Simulation summary

compound & symmetry & system & functional & result \\
\hline
Ag5Al & Cmmm & non-spin-polarized & r²SCAN & volumetric mass density 9.29 g/cc; cohesive energy 3.01 eV/atom; DOS(E_F) 0.277 per eV per atom \\
RbMgScS3 & Cmcm & - & r2SCAN+rVV10 & volumetric mass density 2.85 g/cc; ΔE vs. competing phases 67 meV atom⁻¹; cohesive energy 4.52 eV/atom \\
Sc3O5 & P-1 & - & r²SCAN & volumetric mass density 3.89 g/cc; ΔE vs. competing phases 109 meV atom⁻¹; cohesive energy 6.80 eV/atom \\
InRu2O6 & P42/mnm & - & r²SCAN & volumetric mass density 6.75 g/cc; ΔE vs. competing phases 18 meV atom⁻¹; cohesive energy 4.85 eV/atom; DOS(E_F) 0.31 per eV per atom \\
Zr3Bi5 & P6/mmm & non-spin-polarized & r2SCAN+rVV10 & volumetric mass density 7.69 g/cc; cohesive energy 3.96 eV/atom; DOS(E_F) 0.557 per eV per atom \\
orthorhombic MnCoSi & Pnma & - & r²SCAN & volumetric mass density 6.55 g/cc; ΔE vs. competing phases -11 meV atom⁻¹; cohesive energy 4.67 eV/atom; DOS(E_F) 0.21 per eV per atom \\
BiPt2O4 & I41/a & - & r²SCAN & volumetric mass density 12.34 g/cc; ΔE vs. competing phases -13 meV atom⁻¹; cohesive energy 4.44 eV/atom; DOS(E_F) 0.31 per eV per atom \\
BaYZrPdAu & C2/m & - & r²SCAN & volumetric mass density 7.89 g/cc; ΔE vs. competing phases 296 meV atom⁻¹; cohesive energy 4.27 eV/atom; DOS(E_F) 0.74 per eV per atom \\
Mo3O4F4 & P3m1 & - & r2SCAN+rVV10 & volumetric mass density 5.03 g/cc; ΔE vs. competing phases 67 meV atom⁻¹; cohesive energy 5.33 eV/atom \\
Ga2AlB3 & P21/m & - & r²SCAN & volumetric mass density 4.58 g/cc; ΔE vs. competing phases 112 meV atom⁻¹; cohesive energy 4.57 eV/atom; DOS(E_F) 0.24 per eV per atom \\
TlAuO2 & Cmcm & - & r²SCAN & volumetric mass density 9.41 g/cc; ΔE vs. competing phases 139 meV atom⁻¹; cohesive energy 3.20 eV/atom \\
Hf2Si3Bi2 & Cmcm & - & r2SCAN+rVV10 & volumetric mass density 9.47 g/cc; ΔE vs. competing phases 149 meV atom⁻¹; cohesive energy 5.06 eV/atom; DOS(E_F) 0.37 per eV per atom \\
Ti3Fe2N2 & I4/mmm & - & r²SCAN & volumetric mass density 6.16 g/cc; ΔE vs. competing phases 136 meV atom⁻¹; cohesive energy 5.79 eV/atom; DOS(E_F) 0.60 per eV per atom \\
ZrMnP2S & P21/m & - & r2SCAN+rVV10 & volumetric mass density 5.00 g/cc; ΔE vs. competing phases 52 meV atom⁻¹; cohesive energy 5.01 eV/atom; DOS(E_F) 0.24 per eV per atom \\
CaNiSnN2 & P21/m & - & r²SCAN & volumetric mass density 5.18 g/cc; ΔE vs. competing phases 93 meV atom⁻¹; cohesive energy 4.34 eV/atom; DOS(E_F) 0.30 per eV per atom \\
Ba3HfO5 & P4/ncc & - & r²SCAN & volumetric mass density 6.32 g/cc; ΔE vs. competing phases 123 meV atom⁻¹; cohesive energy 6.12 eV/atom \\
Co2NiPt & Cmcm & - & r²SCAN & volumetric mass density 12.83 g/cc; ΔE vs. competing phases 13 meV atom⁻¹; cohesive energy 5.05 eV/atom; DOS(E_F) 0.59 per eV per atom \\
Na2MgF4 & I4/mmm & - & r2SCAN+rVV10 & volumetric mass density 2.84 g/cc; ΔE vs. competing phases 65 meV atom⁻¹; cohesive energy 4.41 eV/atom \\
Bi2Mg9Te6 & P-4m2 & - & r2SCAN+rVV10 & volumetric mass density 4.20 g/cc; cohesive energy 2.95 eV/atom \\
GeSi & Pmma & - & r2SCAN+rVV10 & volumetric mass density 3.94 g/cc; ΔE vs. competing phases 9 meV atom⁻¹; cohesive energy 4.43 eV/atom \\
HgZn2O3 & Pmn21 & - & r2SCAN+rVV10 & volumetric mass density 8.29 g/cc; ΔE vs. competing phases 123 meV atom⁻¹; cohesive energy 3.25 eV/atom; DOS(E_F) 0.00 per eV per atom \\
VSe & R-3m & - & r2SCAN+rVV10 & volumetric mass density 5.88 g/cc; cohesive energy 4.84 eV/atom \\
BaMg2In2N4 & P-3m1 & - & r²SCAN & volumetric mass density 5.65 g/cc; ΔE vs. competing phases 87 meV atom⁻¹; cohesive energy 3.79 eV/atom \\
ZnSnSiO5 & P-1 & - & r2SCAN+rVV10 & volumetric mass density 5.45 g/cc; ΔE vs. competing phases 51 meV atom⁻¹; cohesive energy 5.28 eV/atom \\
PdC & Cmcm & - & r2SCAN+rVV10 & volumetric mass density 8.25 g/cc; ΔE vs. competing phases 612 meV atom⁻¹; cohesive energy 5.47 eV/atom; DOS(E_F) 0.39 per eV per atom \\
Y2Cr2S5 & P2/c & - & r2SCAN+rVV10 & volumetric mass density 4.13 g/cc; ΔE vs. competing phases 44 meV atom⁻¹; cohesive energy 5.21 eV/atom; DOS(E_F) 0.21 per eV per atom \\
CoAlB & Pmmn & - & r²SCAN & volumetric mass density 5.63 g/cc; ΔE vs. competing phases 85 meV atom⁻¹; cohesive energy 5.11 eV/atom; DOS(E_F) 0.43 per eV per atom \\
Mo2Si & I4/mcm & - & r²SCAN & volumetric mass density 8.44 g/cc; ΔE vs. competing phases 61 meV atom⁻¹; cohesive energy 5.62 eV/atom; DOS(E_F) 0.72 per eV per atom \\
VCuSi2 & P4/nmm & - & r²SCAN & volumetric mass density 5.66 g/cc; ΔE vs. competing phases 32 meV atom⁻¹; cohesive energy 4.80 eV/atom; DOS(E_F) 0.18 per eV per atom \\
CuAuSe & I41/a & - & r2SCAN+rVV10 & volumetric mass density 5.08 g/cc; ΔE vs. competing phases 285 meV atom⁻¹; cohesive energy 3.39 eV/atom \\
Ag4TaSb3O12 & R3m & - & r²SCAN & volumetric mass density 7.06 g/cc; ΔE vs. competing phases 8 meV atom⁻¹; cohesive energy 4.47 eV/atom \\
LaYMgO4 & P21/c & - & r²SCAN & volumetric mass density 5.56 g/cc; ΔE vs. competing phases 60 meV atom⁻¹; cohesive energy 6.51 eV/atom \\